RPBE predicts that the (011) surface of AuGa (Pnma) has a RPBE adsorption energy of CO of -0.01 eV, a RPBE adsorption energy of COOH of -0.21 eV and a CO adsorption energy minus COOH adsorption energy using the RPBE functional of 0.20 eV.
r²SCAN predicts that the (0001) surface of SrMg2Cu9 (P63/mmc) has a γ_surf of 1.3 J/m^2.
r2SCAN+rVV10 gives Zn3Al2Te6 (P1) a formation enthalpy of -0.5 eV/atom.
r²SCAN gives Cr4GeS8 (F-43m) a volume per atom of 18 Å3/atom.